{"formula": "gaseous SiH(NMe2)", "case": "name: (dimethylamido)hydridosilicon", "xc": "binary-encounter-Bethe (BEB) theory on G0W0 levels//ωB97X-D3(BJ)", "remark": "not checked against measurements", "electron energy at the peak of the ionization cross section [eV]": 66}
{"formula": "gaseous Mg(EtCp)F", "case": "name: (ethylcyclopentadienyl)fluoromagnesium", "xc": "binary-encounter-Bethe (BEB) theory on G0W0 levels//ωB97X-D3(BJ)", "remark": "not checked against measurements", "electron energy at the peak of the ionization cross section [eV]": 74}
{"formula": "gaseous SnMe(NH2)3", "case": "name: triamido(methyl)tin", "xc": "binary-encounter-Bethe (BEB) theory on G0W0 levels//ωB97X-D3(BJ)", "remark": "not checked against measurements", "electron energy at the peak of the ionization cross section [eV]": 72}
{"formula": "gaseous SiF(OEt)", "case": "name: ethoxofluorosilicon", "xc": "binary-encounter-Bethe (BEB) theory on G0W0 levels//ωB97X-D3(BJ)", "remark": "not checked against measurements", "electron energy at the peak of the ionization cross section [eV]": 82}
{"formula": "gaseous GeH(OMe)", "case": "name: hydrido(methoxo)germanium", "xc": "binary-encounter-Bethe (BEB) theory on G0W0 levels//ωB97X-D3(BJ)", "remark": "not checked against measurements", "electron energy at the peak of the ionization cross section [eV]": 69}
{"formula": "gaseous Ge(vinyl)4", "case": "name: tetravinylgermane", "xc": "binary-encounter-Bethe (BEB) theory on G0W0 levels//ωB97X-D3(BJ)", "remark": "not checked against measurements", "electron energy at the peak of the ionization cross section [eV]": 68}
{"formula": "gaseous GaF(OH)", "case": "name: fluoro(hydroxo)gallium", "xc": "binary-encounter-Bethe (BEB) theory on G0W0 levels//ωB97X-D3(BJ)", "remark": "not checked against measurements", "electron energy at the peak of the ionization cross section [eV]": 100}
{"formula": "gaseous SbH2(NCO)", "case": "name: dihydrido(isocyanato)antimony", "xc": "binary-encounter-Bethe (BEB) theory on G0W0 levels//ωB97X-D3(BJ)", "remark": "not checked against measurements", "electron energy at the peak of the ionization cross section [eV]": 74}